With DFT-r2SCAN, we obtain for a substitutional Ge impurity at the Tl site in AgCl$_6$Li$_2$Tl (R3, rhombohedral) (1 of 4 replaced) a ΔE$_{sub}$ of 0.47 eV.
With SevenNet-0 (machine-learned potential), we obtain for a substitutional N impurity at the O site (6-fold site) in tetragonal O$_3$SrTi (1 of 24 replaced) a ΔE$_{sub}$ of 4.58 eV.
Calculations on Ag substituting for Ru in Ta2RuSi2 (C2/m) (1 in 6) with DFT-HSE06 (remark: doubtful: it includes the strain energy of another functional's geometry) yield a ΔE$_{sub}$ of 4.38 eV.
With DFT-HSE06, we obtain for a substitutional Nb impurity at the W site (site 1 of 2) in O$_8$W$_3$ (P2/c, monoclinic) (1 of 12 replaced) (remark: doubtful: the cell isn't fully relaxed) a ΔE$_{sub}$ of -2.85 eV.